According to DD-PBE0 on HSE06 geometries, Nb on C's site in C [Fd-3m] (charge 0, spin 1/2, about D2d symmetry, nucleus: Nb with 12 C at 1.89 to 2.59 Å, part of the defect and with the most spin) (remark: transition-metal guests' couplings missed their lab check; much of the isotropic part may be the PAW potential's error; the PAW potential put a test molecule's isotropic part far off; the orbital term is left out, and may be large) has an isotropic HFCC of niobium-93 of -94.9 MHz. At the HSE06 level, the Nb–Sr complex (Nb$_{\mathrm{Hf}}$–Sr$_{\mathrm{Hf}}$) in baddeleyite-type hafnium oxide (charge 0, spin 1/2, about C1 symmetry, nucleus: Nb with 7 O at 1.83 to 2.27 Å, part of the defect, 3.87 Å from the atom with the most spin) (remark: transition-metal guests' couplings missed their lab check; this charge is never the stable one) shows an isotropic HFCC of niobium-93 of -0.28 MHz and an anisotropic hyperfine constant b of ⁹³Nb (A∥ = a + 2b) of 0.23 MHz. According to HSE06, Nb on Zr's site next to interstitial H in monoclinic ZrO2 [P21/c] (charge -1, spin 1/2, about C1 symmetry, nucleus: Nb with 1 H at 1.77 Å and 7 O at 2.08 to 2.34 Å, part of the defect and with the most spin) (remark: transition-metal guests' couplings missed their lab check; much of the isotropic part may be the PAW potential's error; the PAW potential put a test molecule's isotropic part far off; the orbital term is left out, and may be large) has an isotropic HFCC of niobium-93 of -309 MHz.